Computed values

At the BEEF-vdW level, TiTa3 [C2/m] shows a calculated VBM–CBM gap of 0.00 eV.
According to B3LYP, BaSiP2O8 [C2/m, monoclinic] (-3% strain along the [010] axis, no transverse cell relaxation) has a calculated VBM–CBM gap of 7.76 eV.